Q: What does r²SCAN give for NbRh (P2/m)?
A: The mean Bader charge (Nb) is 1.05 e and the mean Bader charge (Rh) is -1.05 e.

Task: estimate the r²SCAN+U result for BiCoF5 (C2/c).
Answer: mean Bader charge (Bi) 2.30 e, mean Bader charge (Co) 1.57 e and mean Bader charge (F) -0.77 e

Task: estimate the r²SCAN+rVV10 result for Sr2Ca3Bi4 (P21/c).
Answer: mean Bader charge (Sr) 1.37 e, mean Bader charge (Ca) 1.37 e and mean Bader charge (Bi) -1.71 e

Task: estimate the r²SCAN result for KPb2NpO6 (C2/m).
Answer: mean Bader charge (K) 0.87 e, mean Bader charge (Pb) 1.37 e, mean Bader charge (Np) 2.89 e and mean Bader charge (O) -1.08 e

Q: What does r²SCAN give for LaPdAuIn2 (P4/nmm)?
A: The mean Bader charge (La) is 1.64 e, the mean Bader charge (Pd) is -0.87 e, the mean Bader charge (Au) is -1.34 e and the mean Bader charge (In) is 0.28 e.

Task: estimate the r²SCAN result for NaLiTiN2 (C2/m).
Answer: mean Bader charge (Na) 0.84 e, mean Bader charge (Li) 0.85 e, mean Bader charge (Ti) 1.93 e and mean Bader charge (N) -1.81 e

Task: estimate the r²SCAN result for Ir2PdAl3 (P4/mmm).
Answer: mean Bader charge (Ir) -2.45 e, mean Bader charge (Pd) -1.56 e and mean Bader charge (Al) 2.15 e

Q: What does r²SCAN give for Zr6FeSe2 (Pnnm)?
A: The mean Bader charge (Zr) is 0.84 e, the mean Bader charge (Fe) is -1.99 e and the mean Bader charge (Se) is -1.53 e.

Task: estimate the r²SCAN+U result for Sr6Mn2RuO12 (C2/m).
Answer: mean Bader charge (Sr) 1.60 e, mean Bader charge (Mn) 1.90 e, mean Bader charge (Ru) 2.07 e and mean Bader charge (O) -1.29 e

Task: estimate the r²SCAN result for Nb3Co8Zn (R3m).
Answer: mean Bader charge (Nb) 0.98 e, mean Bader charge (Co) -0.38 e and mean Bader charge (Zn) 0.11 e

Task: estimate the r²SCAN result for La4AgZn (P4/mmm).
Answer: mean Bader charge (La) 0.68 e, mean Bader charge (Ag) -1.42 e and mean Bader charge (Zn) -1.32 e

Q: What does r²SCAN give for Ir3PdGe4 (Pm)?
A: The mean Bader charge (Ir) is -0.65 e, the mean Bader charge (Pd) is -0.30 e and the mean Bader charge (Ge) is 0.56 e.